## Si dangling bond (backed by two O and one Si) with Sb in place of the Si near the interface of SiO2 on Si0.75Ge0.25(110) strained to Si, at a depth of 1.4 Å in amorphous SiO<sub>2</sub> from interface 1
HISS results
remark: one site in one model; shallow levels aren't counted
stable charge across the gap of Si0.75Ge0.25: 0.00 e